First-principles data

We ran GGA-PBEsol on ordered Cs0.5Rb0.5LaO2 in P-6m2, hexagonal (-3% uniaxial strain along [1-100], other dimensions held) and found that its calculated band gap is 2.94 eV.